With r2SCAN, we obtain for orthorhombic ZnGaSnSb3 in Imm2 (remark: doubtful) a density of states N(E) averaged over approximately EF ± 0.4 eV of 0.065 states/eV per atom.